DFT results

Compound  Symmetry  System  Functional  Remark  Result
hexagonal close-packed iridium  -  +2% biaxial strain in the (0001) plane  r2SCAN  doubtful  Fermi velocity averaged over the Fermi surface 4.848 10⁵ m/s; strain-induced change in total energy 21.97 meV/atom
AlInNSb  R3m  +1.5% shear strain between [0001] and [1-100]  PBE  doubtful  Fermi velocity averaged over the Fermi surface 3.953 10⁵ m/s